| Compound | Space group | Case | Method | Density of states N(E) averaged over approximately EF ± 0.4 eV [states/eV per atom] |
|---|---|---|---|---|
| Nb4IrRhAl6 | P-3m1 | - | HSE06 | 0.419 |
| θ-TaN | P-6m2 | H substituting for N, 25% H | PBEsol | 0.352 |